Calculated properties

La9Ru4In5 (I4/mmm), Mg substituting for In (8-fold site), 1 in 10 | r2SCAN | substitution energy E_sub: 1.32 eV
trigonal AlCHf3N (No. 164), Si_C center, site fraction 1/8 | SG4 (remark: doubtful: it includes the strain energy of another functional's geometry) | substitution energy E_sub: 3.59 eV
orthorhombic silicon diselenide, Ir_Si center, site fraction 1/12 | SevenNet-l3i5 (machine-learned potential) (remark: doubtful: it includes the strain energy of another functional's geometry) | substitution energy E_sub: 2.59 eV
tetragonal BiMnPd6 (No. 123), Pt_Pd center (next to 2 Bi, 2 Mn and 8 Pd), site fraction 1/24 | r²SCAN+rVV10 (remark: doubtful: it includes the strain energy of another functional's geometry) | substitution energy E_sub: 0.01 eV
tetragonal CdHgMg2Se4 (No. 121), Ga_Hg center, site fraction 1/4 | AM05 (remark: doubtful: it includes the strain energy of another functional's geometry) | substitution energy E_sub: 0.10 eV
tetragonal KNa2O4V (No. 121), Hg_Na center, site fraction 1/8 | r2SCAN | substitution energy E_sub: 3.79 eV
W2As3 (C2/m), Ir substituting for W (8-fold site), 1 in 12 | BLYP (remark: doubtful: it includes the strain energy of another functional's geometry) | substitution energy E_sub: 0.00 eV
orthorhombic Cd2S2Se3Zn3 (No. 44), Sb_Zn center (next to 2 S and 2 Se), site fraction 1/9 | BLYP (remark: doubtful: it includes the strain energy of another functional's geometry) | substitution energy E_sub: 3.07 eV
montroydite (HgO) (Pnma), As substituting for Hg, 1 in 16 | vdW-DF3-opt2 | substitution energy E_sub: -0.30 eV
tetragonal Al3GaY2Zn4 (No. 115), Hg_Ga center, site fraction 1/4 | r2SCAN | substitution energy E_sub: 0.45 eV
Pt4Cu3Al (C2/m), Au substituting for Pt, 1 in 16 | AM05 (remark: doubtful: it includes the strain energy of another functional's geometry) | substitution energy E_sub: 0.39 eV
monoclinic Ir3Ru (No. 12), Au_Ir center (site 3 of 3), site fraction 1/24 | OFR2 (remark: doubtful: it includes the strain energy of another functional's geometry) | substitution energy E_sub: 1.28 eV
Y3Cu3Sb4 (I-43d), S substituting for Sb, 1 in 16 | r²SCAN+SOC (remark: doubtful: it includes the strain energy of another functional's geometry) | substitution energy E_sub: -0.10 eV
monoclinic Ca3Cu3Zn8 (No. 12), Ni_Zn center (5-fold site), site fraction 1/16 | BEEF-vdW (remark: doubtful: it includes the strain energy of another functional's geometry) | substitution energy E_sub: 0.15 eV
tetragonal Cd6MgSe8Zn (No. 119), Sb_Se center (next to 3 Cd and 1 Mg), site fraction 1/16 | r2SCAN (remark: doubtful) | substitution energy E_sub: 2.69 eV
orthorhombic Cd2HgSe2Te (No. 44), As_Te center, site fraction 1/5 | BEEF-vdW (remark: doubtful: it includes the strain energy of another functional's geometry) | substitution energy E_sub: 1.28 eV
monoclinic Hf3N6NbSc2 (No. 12), P_N center (site 1 of 2), site fraction 1/18 | HSE06 | substitution energy E_sub: 3.42 eV
triclinic GaIn5P6 (No. 1), Si_P center (site 2 of 3), site fraction 1/18 | MACE-MPA-0 (machine-learned potential) | substitution energy E_sub: 1.10 eV
skutterudite iridium triarsenide, Sb_As center, site fraction 1/24 | optB88-vdW (remark: doubtful: it includes the strain energy of another functional's geometry) | substitution energy E_sub: 0.49 eV
orthorhombic Hg2MgS3 (No. 44), Ga_Hg center, site fraction 1/10 | r2SCAN | substitution energy E_sub: -0.60 eV
alpha-PbO2-type SnO2 (Pbcn), Lu substituting for Sn, 1 in 8 | AM05 (remark: doubtful: it includes the strain energy of another functional's geometry) | substitution energy E_sub: -2.34 eV
trigonal S5Se5Sn3Zr2 (No. 156), As_Se center (site 5 of 5), site fraction 1/15 | PET-OMat-S+D3(BJ) (machine-learned potential) | substitution energy E_sub: 2.14 eV
pyrite-type magnesium peroxide, Te_Mg center, site fraction 1/16 | MACE-MPA-0 (machine-learned potential) | substitution energy E_sub: 3.82 eV
tetragonal Ag3AlAu12 (No. 123), In_Au center (site 2 of 5), site fraction 1/24 | r2SCAN (remark: doubtful) | substitution energy E_sub: 0.13 eV
tetragonal BaClH5O3 (No. 129), Lu_Ba center, site fraction 1/4 | r²SCAN+D3(BJ) | substitution energy E_sub: 3.62 eV
rhombohedral Ge2SiSn (No. 160), Sc_Sn center (site 2 of 2), site fraction 1/8 | PBEsol | substitution energy E_sub: 0.50 eV
cubic Co7Si (No. 225), Sb_Si center, site fraction 1/4 | optB88-vdW (remark: doubtful: it includes the strain energy of another functional's geometry) | substitution energy E_sub: 1.54 eV
rhombohedral AuGa2Sc4Zn (No. 166), Cd_Zn center, site fraction 1/4 | r²SCAN+SOC | substitution energy E_sub: 0.26 eV
tetragonal NO2SrTa (No. 108), Y_Sr center, site fraction 1/8 | r²SCAN+D3(BJ)-ATM | substitution energy E_sub: 0.12 eV
tetragonal Co3NiSi8 (No. 123), Bi_Si center (next to 2 Co and 2 Ni), site fraction 1/32 | LDA (remark: doubtful: it includes the strain energy of another functional's geometry) | substitution energy E_sub: 3.41 eV
orthorhombic Cs2SbTl (No. 44), Si_Sb center, site fraction 1/9 | HSE06 (remark: doubtful: it includes the strain energy of another functional's geometry) | substitution energy E_sub: 2.17 eV
fluorite-type PtSn2, Mn_Sn center, site fraction 1/16 | LDA (remark: doubtful: it includes the strain energy of another functional's geometry) | substitution energy E_sub: 1.14 eV